According to B2GP-PLYP-D3(BJ)//ωB97X-D3(BJ), gaseous NiMe2 (name: dimethylnickel) (remark: not checked against measurements; a ground state's spin is unsure; spin-contaminated) has an AIE of 7.70 eV and an adiabatic electron affinity EA_ad of 1.79 eV.
At the DFT-r2SCAN level, substitutional Bi on the In site (BiIn) in c-In₂O₃ (24d Wyckoff site with 6 oxygen neighbors, average site–O distance 2.19 Å) shows a distance between Bi and its nearest neighbor O in the +2 charge state of 2.10 Å, a bismuth displacement from the lattice site in the +2 charge state of 0.02 Å, a distance between Bi and its nearest neighbor O in the +1 charge state of 2.19 Å, a bismuth displacement from the lattice site in the +1 charge state of 0.00 Å, a distance between Bi and its nearest neighbor O in the 0 charge state of 2.26 Å and a bismuth displacement from the lattice site in the 0 charge state of 0.02 Å.
According to r2SCAN+rVV10, tetragonal (P42/nmc) Hf₀.₅Zr₀.₅O₂ doped with 6.25 at.% Ce (cation basis) (polar-phase (001) in-plane lattice, ε∥ = 0%, this phase in its lowest-energy epitaxial orientation, single quasirandom Hf₁₅Zr₁₅Ce₂O₆₄ supercell) has a mean net Bader charge of Ce of 2.42 e, a mean net Bader charge of Hf of 2.73 e, a mean net Bader charge of Zr of 2.70 e and a mean net Bader charge of O of -1.35 e.
According to r2SCAN+rVV10, pyridine adsorbed on hydroxylated β-Ga2O3(010), with 5.8 terminal OH and 5.8 bridging OH per nm² (molecularly adsorbed at 0.73 per nm²) (remark: not checked against measurements) has an adsorption energy (negative if bound) of -1.39 eV.
At the one-shot HSE06 on r2SCAN+rVV10 orbitals and geometries level, a slab model of the orthorhombic Pca21 Hf₀.₅Zr₀.₅O₂ (110) surface (free-standing, 6 cation layers) ([001] polar axis, Hf and Zr on alternating atomic planes, pristine surfaces) (remark: this method missed its lab check; the k-mesh can miss a band edge) shows an ionization energy (IE) from the bulk VBM to the mean vacuum level of the two faces of 6.92 eV.
At the DFT-HSE06 level, a lattice vacancy (VC) in diamond (C) (M_tot = 3 μ_B at q = -1, M_tot = 2 μ_B at q = -2) (remark: such values missed their lab check) shows a luminescence band width at 0 K for capture of an electron by the defect with charge -1 of 0.21 eV and a luminescence band width at 0 K for capture of a hole by the defect with charge -2 of 0.21 eV.
At the ωB97M-V//ωB97X-D3(BJ) level, gaseous LaCl2(SH) (name: dichloro(sulfanyl)lanthanum) (remark: not checked against measurements) shows a vertical IP of 9.81 eV, an AIE of 8.95 eV, a vertical electron affinity (VEA) of 1.17 eV, an adiabatic electron affinity EA_ad of 1.30 eV and a VDE (anion) of 1.38 eV.
At the r2SCAN + Kubo-Greenwood on PBEsol geometries level, randomly placed Ge atoms on Si sites in NiSi in Pnma (3.1 per 100 lattice sites, or 6% of the Si sites, atoms at rest, averaged over directions) (remark: not checked against measurements; the extrapolation to zero broadening is over 20% unsure; unreliable and perhaps mostly an artifact, as the method gives even the perfect crystal a sizable resistivity) shows a residual resistivity ρ0 of 2.2 μΩ-cm and a residual electrical resistivity normalized by defect concentration of 0.70 μΩ cm per % of sites.
At the r2SCAN+rVV10 level, anatase-phase TiO₂ with 1 Ca substituted for Ti and 1 O atom removed in a cell of 12 formula units (configuration: lowest energy found, stress: zero, space group: Cm, axes: ideal anatase with a ≤ b) (remark: this method missed its lab check) shows a frequency of the soft mode polarized along a of 162 cm-1, a soft-mode frequency (E ∥ b) of 89 cm-1, a soft phonon frequency for polarization along c of 315 cm-1, a soft-mode fraction of the ionic dielectric constant along a of 0.12, a Δε_soft/ε_ion along b of 0.10 and a proportion of the ionic dielectric response along c arising from the soft phonon of 0.13.
At the r2SCAN+rVV10//rev-vdW-DF2 level, the reaction Ru(C6H6)(tmm)(g) + 4 NH3(g) → Ru(s) + C6H6(g) + 4 HCN(g) + 7 H2(g) (tmm: trimethylenemethane) (remark: this method missed its lab check, putting depositions too far uphill) shows a ΔE_rxn (electronic) of 7.99 eV, a Gibbs free energy change at 200 °C for gaseous reactants and products each at 1 bar of 1.93 eV, a Gibbs free energy change at 300 °C for gaseous reactants and products each at 1 bar of 1.00 eV and a Gibbs free energy change at 400 °C for gaseous reactants and products each at 1 bar of 0.05 eV.
At the scalar-relativistic r2SCAN level, a neutral Ne atom interacting with a neutral Zr atom in vacuum (zero of energy at infinitely separated atoms, lowest electronic state obtained) (remark: not checked against measurements) shows an interaction energy at a separation of 0.2 Å of 7645.8 eV, an interaction energy at a separation of 0.25 Å of 4785.9 eV, an interaction energy at a separation of 0.3 Å of 3126.8 eV, an interaction energy at a separation of 0.35 Å of 2129.7 eV, an interaction energy at a separation of 0.4 Å of 1509.5 eV and an interaction energy at a separation of 0.45 Å of 1106.9 eV.
According to rev-vdW-DF2, splitting of chemisorbed CH₃CH₂CH₃ into adsorbed CH₃CH₂CH₂ and a hydrogen adatom on Si-terminated NbSi₂(101̄2) (remark: this method missed its lab check) has an activation energy from the adsorbed reactant of 1.25 eV and an Ea,app (from the gas-phase reactant) of 0.94 eV.
At the harmonic transition-state theory on RPBE//rev-vdW-DF2 level, splitting of chemisorbed RuO₃ into adsorbed RuO₂ and an oxygen adatom on Al-terminated RuAl(100) shows a log10 k_fwd (s⁻¹) at 200 °C of 9.9, a log10 k_fwd (s⁻¹) at 300 °C of 10.5, a log10 k_fwd (s⁻¹) at 400 °C of 10.9, a log₁₀(k_−1/s⁻¹), reverse step, per site with θ = 1 for each reacting adsorbate, T = 300 °C of -0.5 and a log10 of the reactive sticking coefficient at 300 °C of 0.0.
At the r2SCAN+rVV10 level, a C atom (bonded to 3 H and Al; one of 2 alike) of intact adsorbed AlMe2Cl on uncovered (110) face of molybdenum (surface coverage 0.89 nm⁻²) (remark: at best metastable, as a reacted form is lower) shows a minimum bond distance r_min(C–H) of 1.09 Å, a length of the longest carbon–hydrogen bond of 1.12 Å, a d_C-Al of 1.98 Å and a vertical offset Δz from the highest non-H atom of the pre-adsorption surface of 2.8 Å.
At the ωB97X-D3(BJ) level, the gas-phase reaction CoCp2 + SiH(NH2)3 → CoHCp + Si(NH2)3(cyclo[CHCHCHCHCH]) (second reactant: a molecular model of a hydride on nitride; surface modeled: silicon nitride) shows a change in entropy from reactants to products at 298 K and 1 bar of 41.5 J/(mol K) and a reaction zero-point energy change ΔE_ZPE of -7.2 kJ mol⁻¹.
At the r2SCAN on HSE06 geometries level, substitutional B adjacent to interstitial Fe (B_Si–Feᵢ) in Si (charge +1, spin 2, about Cs symmetry, nucleus: Si with 4 Si at 2.36 to 2.42 Å and 1 Fe at 2.74 Å, 2.74 Å from the atom with the most spin) (remark: the isotropic part lacks core polarization) shows a ²⁹Si isotropic hyperfine coupling constant of -6.25 MHz and an anisotropic HF interaction constant b for ²⁹Si (defined by A∥ = a + 2b) of -0.90 MHz.
At the rev-vdW-DF2//r2SCAN+rVV10 level, the reaction Ru(dmbd)(CO)3 → Ru(dmbd)(CO)2* + CO* (Ru(dmbd)(CO)3 = tricarbonyl(2,3-dimethylbutadiene)ruthenium) on TiN (100), bare (1.16 nm² supercell) (remark: not checked against measurements) shows an adsorbed-product state energy with respect to the isolated reactants (with annealing of the surface) of -0.96 eV.
At the r2SCAN+rVV10 on rescaled rev-vdW-DF2 geometries level, inward diffusion of O at the Al-terminated γ-TiAl(110) surface (indices of the four-atom cell, the most weakly bound atom of an adsorbed layer of 4.4 O atoms/nm² (3 per cell), with the others left on the surface, from its most stable site on the surface to that up to 2.15 Å deep) (remark: not checked against measurements; the slab may have a lower magnetic state; the shallow and deep sites lie at nearly one depth) shows an overall energy barrier without zero-point correction of 1.58 eV.
According to DFT-HSE06, lanthanum on hafnium's site in a stack of monoclinic HfO₂(010) sandwiched between TiN(001) electrodes (distance 2.8 Å to the electrode's outermost atomic plane, interface 1, bonds to 7 O, 9.4×10¹³ cm⁻²) (remark: one site in one model) has a number of electrons donated to the metal gate by the defect, Bader partitioning of -0.42 and a QTAIM atomic charge of La of 2.18 e.
According to r2SCAN+rVV10, tetragonal (P42/nmc) HfO₂ doped with 18.8 at.% Si (cation basis) (fully relaxed Hf₂₆Si₆O₆₄ supercell, one special quasi-random structure) (remark: not checked against measurements; the tetragonal cell is distorted, and is tetragonal only on average) has a bulk modulus (Voigt–Reuss–Hill average) of 187 GPa and an arithmetic mean of the Voigt and Reuss shear moduli of 69 GPa.
At the r2SCAN+rVV10 level, Bi adatom on suspended single-layer 1H-MoS₂ with a single Re_Mo substitution (adsorption minimum, periodically repeated 81-atom sheet) (remark: the spin state depends on the k-mesh) shows an E_HOMO vs. vacuum level on the side with the atom of -4.50 eV and a lowest unoccupied eigenvalue aligned to the electrostatic vacuum potential on the atom's side of -4.30 eV.
According to DFT-r2SCAN, an O atom (bonded to 3 In and 1 Zn at 2.07 to 2.24 Å) in amorphous oxide of In and Zn in the atomic ratio 1:3 (pristine, quenched model 1) (remark: such values missed their lab check; a learned potential made the glass) has a ¹⁷O quadrupolar coupling constant C_Q of 4.30 MHz and an EFG tensor asymmetry of 0.77.
According to r2SCAN+rVV10, a shorted capacitor of polar (Pca21) Hf0.5Zr0.5O2 (001) on Ti-ended TiN(111) and under W(110) (8 cation planes thick, ordered alloy, rock-salt TiN and bcc W strained to fit the film, abrupt single-domain model, polarization counted from cubic fluorite, polarized away from the top interface, at the interface that the polarization points toward) (remark: not checked against measurements; the film became distorted at an interface; the film reconstructed here) has a surface density of contacts between the film's O and the electrode's Ti of 22.7 per nm², a closest O(film)···Ti(electrode) contact of 2.09 Å, a mean contact distance d(O_film–Ti_electrode) of 2.18 Å, a surface density of contacts between the film's Hf and the electrode's Ti of 12.6 per nm², a closest Hf(film)···Ti(electrode) contact of 2.87 Å and a mean contact distance d(Hf_film–Ti_electrode) of 3.27 Å.
According to r2SCAN on r2SCAN+rVV10 geometries, a surface Ir atom (bonded to H and 9 Ir, and to C of the adsorbate; 0.2 Å above the adsorbate-free surface's top heavy atom) beside reacted CH2 (split into CH (on Ir) and H (on Ir)) on uncovered (111) face of iridium (surface coverage 0.98 nm⁻²) (remark: other products may be lower) has a net Bader charge of the iridium atom in the ground state of 0.08 e and a final-state Bader charge of Ir, including the core-hole charge of -0.11 e.
According to r2SCAN-D4//ωB97X-D3(BJ), the gas-phase DI channel e⁻ + ZnF₂ → 2e⁻ + ZnF⁺ + F (remark: not checked against measurements) has a 0 K thermochemical threshold energy of 14.74 eV.
According to r2SCAN+rVV10, P42/nmc tetragonal Hf₀.₅Zr₀.₅O₂:(Al,F), Al on 3.12% of cation sites, F on 1.56% of anion sites (fully relaxed Zr₁₆Hf₁₅AlO₆₃F supercell, one special quasi-random structure) (remark: this method missed its lab check; functionals disagree widely) has an average low-frequency dielectric constant at constant strain of 57.0, a minimum principal static dielectric constant (clamped, constant strain) of 18.3, a middle principal static relative permittivity at fixed strain of 71.2 and a highest principal static relative permittivity at constant strain of 81.6.
According to HSE06 ΔSCF on r2SCAN geometries, an O atom (of a hydroxyl; neighbours Zn at 2.04 Å (which has 4 O), In at 2.17 Å (5 O), In at 2.25 Å (6 O); H at 1.006 Å; 1.01 Å from the defect) at interstitial H (charge -1; as a hydroxyl; nearest metals Zn at 2.7 Å, In at 2.8 Å, In at 2.8 Å, In at 2.8 Å and Zn at 2.9 Å) in amorphous In-Ga-Zn oxide (In:Ga:Zn = 5:1:3) (remark: a learned potential made the glass; it may ionize in a larger cell; metals trap two of the electrons, and in HSE06 such forms are almost never as stable as charge +1; includes a lasting rearrangement of the glass; without the cell's charged background, about 0.2 eV higher per unit of positive charge) has a ΔBE(O 1s) relative to the O mean in the defect-free film of 1.14 eV.
At the DFT-r2SCAN level, the tetragonal (P42/nmc) phase of Hf₀.₅Zr₀.₅O₂ doped with Y on 6.25% of cation sites, with 1.56% of the O sites vacant for charge compensation (polar-phase (001) in-plane lattice, ε∥ = -1%, this phase in its lowest-energy epitaxial orientation, single quasirandom Hf₁₅Zr₁₅Y₂O₆₃ supercell) (remark: not checked against measurements) shows a tr(ε∞)/3 of 4.84.
At the DFT-r2SCAN level, Cl replacing Si at the coincidence heterointerface of the tetragonal polymorph of WSi₂, (110) face, and the Ta-terminated (0001) face of WC-prototype TaN (on the highest-compression Si site, 1 solute per 0.71 nm², 4:9 surface-cell ratio, 0.2° in-plane rotation, TaN under 3.1% and 2.3% strain) (remark: not checked against measurements; an idealized interface, with no sites tried inside the TaN) shows an energy change on moving the solute from a substitutional site in bulk WSi₂ to the segregation site of 0.03 eV.
According to r2SCAN+rVV10, the tetragonal (P42/nmc) phase of ZrO₂ doped with Pb on 6.25% of cation sites, with 3.12% of the O sites vacant for charge compensation (fully relaxed Zr₃₀Pb₂O₆₂ supercell, one special quasi-random structure) has an effective CN of Pb of 6.0, a mean bond distance of Pb to its bonded neighbours of 2.448 Å, an effective CN of Zr of 6.7, a mean bond distance of Zr to its bonded neighbours of 2.150 Å, an effective CN of O of 3.4 and a mean bond distance of O to its bonded neighbours of 2.159 Å.
According to RPBE//rev-vdW-DF2, the reaction Co(tmeda)Cl2* → CoCl2* + tmeda* on Co(0001) (tmeda: tetramethylethylenediamine) (remark: this method puts whole depositions too far uphill; a bond is so stretched that an adsorbate may be little more than its pieces) has a reaction energy at infinite separation of the adsorbed species of 0.65 eV.
At the r2SCAN+rVV10 level, RP-structured Sr₃Ti₂O₇ (epitaxial (001) film, -0.5% in-plane biaxial strain, I4/mmm symmetry) (remark: not checked against measurements) shows an average Sr–ligand bond length of 2.685 Å, a length of the shortest bond to any strontium atom of 2.477 Å, an effective coordination number (ECN) of strontium of 9.8, a max. Sr displacement from ideal site of 0.02 Å, an average Ti–ligand bond length of 1.947 Å and a length of the shortest bond to any titanium atom of 1.936 Å.